Computed values

We ran PBEsol on HSE06 geometries on a Zr substitutional on Al neighboring a N self-interstitial in AlN (aluminum nitride) (charge +1, spin 1/2, about C1 symmetry, nucleus: Al with 4 N at 1.79 to 1.86 Å, 1.79 Å from the atom with the most spin) (remark: the isotropic part lacks core polarization) and found that its isotropic component of the aluminum-27 hyperfine interaction is -8.41 MHz and its ²⁷Al anisotropic hyperfine constant b (A∥ = a + 2b) is 1.36 MHz.